{"formula": "InGaZnO4 (amorphous, low density, 5.24 g/cm³)", "case": "Zn atom (neighbours O at 1.86 and 1.99 Å; H at 1.63 and 1.87 Å; nearest metal Zn at 2.84 Å; 1.63 Å from the defect) at an O vacancy holding two H (charge 0; as two H on metals; the missing O was bonded to 2 Ga and 1 Zn; nearest metals Zn at 1.7 Å, Ga at 2.0 Å, Ga at 2.7 Å, Zn at 2.8 Å and Zn at 3.5 Å)", "xc": "LAK ΔSCF on r2SCAN geometries", "remark": "not checked against measurements; a learned potential made the glass; includes a lasting rearrangement of the glass", "core-level Zn 2p binding-energy shift (relative to its element's mean in the defect-free film) [eV]": 0.63}